[ωB97X-D3(BJ)] gaseous CuCl(OH)⁺, triplet, cation of: chloro(hydroxo)copper (remark: a ground state's spin is unsure): net atomic charge of copper in the Hirshfeld scheme = 0.68 e, net atomic charge of chlorine in the Hirshfeld scheme = 0.15 e, Hirshfeld charge on the hydroxyl group = 0.16 e, Hirshfeld spin density on Cu = 0.43, Hirshfeld spin density on Cl = 0.74, Hirshfeld spin population on the hydroxo ligand = 0.83
[r2SCAN+rVV10] fluorinated bixbyite In₂O₃(111), with 3.4 bridging F per nm², after replacing 1.7 O per nm² by 2 F each, surface unit cell of 1.78 nm²: broken back-bond count per simulation cell = 0.0
[PBEsol on r2SCAN+rVV10 geometries] a free-standing (110) film of 8 cation layers cut from polar orthorhombic (Pca21) ZrO2, polar axis c, with 5 H2O taken up on each face per 37 Å² cell (remark: the same calculation in r2SCAN+rVV10 missed its lab check): surface energy (mean of both faces, relative to the crystal and free H2O at 0 K) = -1.00 J/m2, average adsorption energy E_ads per H₂O molecule, referenced to the clean slab (negative if favourable) = -1.173 eV
[RPBE] Si-doped (101̄3)[12̄10] symmetric tilt GB in hcp Ru, 1 solute atom per 0.67 nm² (remark: the same calculation in r2SCAN missed its lab check): segregation energy at the most stable site, relative to a substitutional site in bulk Ru (negative = favorable segregation) = -0.66 eV
[HSE06 on r2SCAN geometries] Ga₂O₃ (amorphous), Ga atom (bonded to 5 O at 1.90 to 2.01 Å), defect-free, melt-quenched sample 3 (remark: such values missed their lab check; a learned potential made the glass; the sign means little, as η is near 1): C_Q(⁷¹Ga) = -16.1 MHz
[DFT (r2SCAN)] cubic zinc monosulfide (ZnS) in F4̄3m, cubic, antiphase domain boundary on (110), after in-plane rigid-body translation from the ideal structure, 3% compressive strain normal to the plane, including work against the constant stress: dilatation normal to the fault plane = 0.108 angstrom
[r2SCAN+rVV10//rev-vdW-DF2] reaction Al(acac)I2* → AlI2* + acac* on Al-terminated θ-CuAl2(001), acac: acetylacetonate (remark: this method puts whole depositions too far uphill; an adsorbate has partly split; the surface itself rearranges): ΔrE for separately adsorbed species = 0.14 eV
[RPBE//rev-vdW-DF2] reaction Al(C2H5)* → Al* + C2H5* on Al-terminated Al3Ti(110) (remark: this method puts whole depositions too far uphill): ΔrE for separately adsorbed species = 0.52 eV
[HISS] C in Fd-3m, vacancy of C, net spin 1 μB at charge +1 and 0 μB at charge 0 (remark: the spin is unsure; may be a broken-symmetry spin state; such barriers missed their lab check, and real ones can be far lower): classical barrier for hole capture at charge state 0 (configuration-coordinate diagram) = 0.78 eV, hole capture barrier from Marcus theory (initial charge state 0) = 0.79 eV
[r2SCAN+rVV10] GaAs(110), with one OH on each top Ga and one H on each top As, etch step *Ga + *AsH2 + HCl(g) → *Ga-Cl + AsH3(g) (HCl turning AsH2 into AsH3; once the site has reacted with 1 HCl), surface unit cell of 1.35 nm² (remark: other bonds change too; the surface is metastable, as it has a lower form): ZPVE correction to the adsorption energy before reaction = 0.05 eV
[HSE06 at r2SCAN's lattice] 4H-carborundum, F_C–P_C complex, 4H polytype, charge 0, C1 symmetry, atom: the defect's F, with 1 Si as neighbours (remark: the structure may be metastable in r2SCAN): Einstein wavenumber ν̃_E in the stiffest direction with the remaining atoms held fixed = 723 cm^-1
[LAK on r2SCAN geometries] amorphous In-Ga-O with In:Ga = 2:1, O atom (bonded to 2 In and 1 Ga; 2.52 Å from the defect) at interstitial H (charge -1; as H on metal; nearest metals Ga at 1.8 Å, In at 1.8 Å, In at 2.9 Å, Ga at 3.0 Å and Ga at 3.3 Å) (remark: such values missed their lab check; a learned potential made the glass; usually not the lowest form at this charge): ¹⁷O quadrupole coupling C_Q (eQV_zz/h) = 4.49 MHz
[rev-vdW-DF2//r2SCAN+rVV10] amorphous SiO2 with 4.1 OH per nm², carrying the product of O-H* + Ru(EtCp)(dmpd) → O-Ru(EtCp)* + Hdmpd, reaction Ru(EtCp)* + H2 → RuH* + EtCpH, 1.45 nm² surface unit cell (remark: not checked against measurements; a structure isn't fully relaxed; one patch of a glass that a learned potential made; the precursor's own reaction is doubtful; the reference surface isn't in its lowest form; the reference surface relaxed to a lower form; the slab has a lower form): ΔEr for non-interacting reactants going to non-interacting products = 3.80 eV, desorption energy of the gaseous by-product = 3.82 eV
[transition-state theory on r2SCAN+rVV10] Cu(111) (clean surface), reaction [C4H10O3P]* + HfCl4 → Cl* + [C4H10O3P]HfCl3* at a full inhibitor layer of butylphosphonic acid (bound by BuPO3H2 → PC4H10O3* + ½ H2; 5.4 per nm²), 1.48 nm² slab cell, gas phase at 10 Pa (remark: not checked against measurements; a higher saddle may lie on the way; an inhibitor lifts off the surface, over an unknown barrier; from a constrained structure, not a true saddle; includes a rearrangement of the surface; the product can fall back, so it assumes a further step that takes 1 s; the top may be a constrained point on the way into the layer; with estimated vibrations): log10 of the net rate per site in s⁻¹ at 150 °C, ignoring competing reactions = -11.6, log10 of the net rate per site in s⁻¹ at 250 °C, ignoring competing reactions = -11.9, log10 of the net rate per site in s⁻¹ at 350 °C, ignoring competing reactions = -12.0
[r2SCAN-D4//ωB97X-D3(BJ)] gas-phase EI fragmentation pathway MoO₂HCl + e⁻ → Mo(O)HCl + O⁺ + 2e⁻ (remark: not checked against measurements): Eth (thermochemical, 0 K) = 20.24 eV
[scalar-relativistic r2SCAN] an isolated pair of neutral Cl and Tl atoms, lowest electronic state found, spin-unrestricted: net number of unpaired electrons at 1.3 Å = 0.00, net number of unpaired electrons at 1.4 Å = 0.00, net number of unpaired electrons at 1.5 Å = 0.00, net number of unpaired electrons at 1.6 Å = 0.00, net number of unpaired electrons at 1.8 Å = 0.00, net number of unpaired electrons at 2 Å = 0.00
[rev-vdW-DF2] reaction MoCp(NO)* → Mo(Cp)* + NO* on Mo(321) (remark: this method puts whole depositions too far uphill): ΔrE for separately adsorbed species = 0.16 eV
[HSE06 on r2SCAN geometries] a-InGaZnO₄ (cooling rate 3 K/ps), O atom (bonded to 1 In, 1 Ga and 1 Zn; 3.12 Å from the defect) at an O vacancy (charge 0; the missing O was bonded to 3 In; nearest metals In at 1.9 Å, In at 2.0 Å, In at 2.1 Å, Zn at 2.9 Å and Ga at 3.4 Å) (remark: such values missed their lab check; a learned potential made the glass): ¹⁷O quadrupole coupling C_Q (eQV_zz/h) = 4.80 MHz
[DFT (PBEsol)] perovskite CaTiO₃ with 2 Ti replaced by Sn in a supercell of 8 formula units, single quasirandom supercell with P21 symmetry at zero stress (remark: not checked against measurements): lowest zone-center optical phonon frequency of the 40-atom cell without LO-TO splitting = 29 cm^-1, max. optical phonon freq. at Γ (40-atom cell, no NAC) = 774 cm^-1
[RPBE-D3//r2SCAN+rVV10] HF adsorbed on AlN(10-10), with one OH on each top Al and one H on each top N, coverage 1.08 per nm², intact (remark: not checked against measurements; the surface is metastable, as it has a lower form): energy of adsorption, negative when adsorption is favorable = -0.60 eV
[DFT (r2SCAN)] bare Si(100)-p(2×2) surface with asymmetric dimers, one impact of a neutral 5 eV F atom, incident along the normal, on a line that passes 1.79 Å from Si at the top and 0.84 Å from Si 1.4 Å below the top, slab at 0 K (remark: not checked against measurements; one trajectory, not a mean): lasting energy change (of the relaxed slab holding the F and whatever left it, at rest, over the untouched slab and the free projectile) = -0.83 eV
[optB88-vdW//rev-vdW-DF2] surface reaction cyclo[CH₂CH₂CHCHCH](ads) → CpH(ads) + H(ads) on Ni/Si-terminated NiSi(111) (remark: the same calculation in rev-vdW-DF2 missed its lab check): forward barrier Ea,fwd, referenced to the adsorbed reactant = 1.41 eV
[DFT (r2SCAN)] amorphous In-Ga-Zn oxide (In:Ga:Zn = 1:2:1), O atom (bonded to 2 In and 2 Ga; 2.95 Å from the defect) at interstitial H (charge -1; as H on metal; nearest metals Zn at 1.7 Å, Ga at 1.9 Å, Ga at 2.5 Å, Ga at 2.8 Å and Zn at 3.1 Å) (remark: such values missed their lab check; a learned potential made the glass; usually not the lowest form at this charge; includes a lasting rearrangement of the glass): ¹⁷O quadrupole coupling C_Q (eQV_zz/h) = 3.06 MHz, ηQ = 0.27
[LAK on r2SCAN geometries] amorphous mixed oxide of indium, gallium and zinc in the atomic proportions 5:1:3, O atom (bonded to 3 In and 1 Zn at 1.92 to 2.30 Å), defect-free, melt-quenched sample 2 (remark: such values missed their lab check; a learned potential made the glass): ¹⁷O quadrupole coupling C_Q (eQV_zz/h) = 2.82 MHz
[PBEsol on rescaled r2SCAN geometries] orthorhombic dinickel silicide (Ni₂Si) in Pnma, orthorhombic, suspended 0.48 nm diameter [001]-oriented nanowire, 12 atoms per unit cell, composition Ni₈Si₄, T = 300 K, transport along the wire axis (remark: not checked against measurements; functionals differ widely on its moments; its moments gain little, and may vanish with more k-points): ballistic conductance at E − EF = -0.2 eV = 3.13 G₀, ballistic conductance at E − EF = -0.1 eV = 3.17 G₀, ballistic conductance at E − EF = +0.1 eV = 2.08 G₀, ballistic conductance at E − EF = +0.2 eV = 2.46 G₀
[r2SCAN+rVV10] a-Ta₂O₅ with a surface OH coverage of 4.7 per nm², reaction O-[C3H9Si]* + MoO2Cl2 → O-MoOCl2(O[C3H9Si])* at a full inhibitor layer of (dimethylamino)trimethylsilane (bound by SiMe3(NMe2) + H* → SiC3H9* + C2H7N; 3.9 per nm²), 1.27 nm² surface unit cell (remark: one patch of a glass that a learned potential made; the slab has a lower form): Bader charge on the reacting Si atom in the transition state = 2.98 e, Bader charge on the reacting Mo atom in the transition state = 2.56 e
[ωB97M-V/SMD//B3LYP-D4] Si-H bond oxidation by H₂O₂ in water (SiGe cluster model Si(GeH₃)F₂-H), 3 additional explicit water molecules, 1 M etchant, stepwise oxidation (remark: this method missed its lab check; probably too high, as this functional overestimates saddles with a long O-O bond): Gibbs free energy change from the separate reactants to transition state 2 (O–H bond formation, Si–H and O–O bond rupture, H transfer) at 25 °C = 95.7 kJ mol⁻¹
[HSE06-D3(BJ)//r2SCAN+rVV10] (101̄4) surface of CoCl₂, reaction Co* + Cl* + CH3OH(g) → Co(OCH3)* + HCl(g) at a top Co atom (originally bonded to 5 Cl), surface unit cell of 1.49 nm² (remark: not checked against measurements): ΔE_uptake of the ligand = 0.54 eV
[r2SCAN on HSE06 geometries] monoclinic HfO2 in P21/c, S on O's site, charge +3, spin 1/2, on the O site with 3 Hf at a mean 2.08 Å, about C1 symmetry, nucleus: Hf with 6 O at 2.01 to 2.29 Å and 1 S at 2.49 Å, 2.49 Å from the atom with the most spin (remark: this charge is never the stable one; the isotropic part lacks core polarization): A_iso(¹⁷⁷Hf) = -11.1 MHz, axial part (A∥ − A_iso)/2 of the ¹⁷⁷Hf hyperfine tensor = -0.93 MHz
[r2SCAN-D4//ωB97X-D3(BJ)] the gas-phase dissociative electron attachment e⁻ + SnFI → SnF⁻ + I (remark: not checked against measurements): Eth (thermochemical, 0 K) = 1.64 eV
[RPBE + defect scattering theory] cubic metallic silver (Ag) in Fm3̄m, cubic, Ni_Ag defect: dilute-limit defect resistivity per at.% = 0.641 μΩ cm per at.%
[DFT (r2SCAN)] 180° polarization domain wall on (314̄0) in wurtzite-structure ZnO, IDB* with kinks 3.5 u.c. apart, migration step = shift of the existing kinks, -4% biaxial strain ⊥ c (remark: not checked against measurements): domain wall energy = 237.4 mJ/m², domain-wall migration barrier per unit area = 107.9 mJ/m², ΔP across the domain wall = 205.4 μC/cm2